cubic diamond (C), complex formed by a substitutional boron impurity and a substitutional magnesium impurity, trigonal C_3v center, charge q = -1 by r2SCAN meta-GGA => average distance between the defect B atom and 3 neighboring C atoms 1.512 Å, total spin moment m_spin 0 μB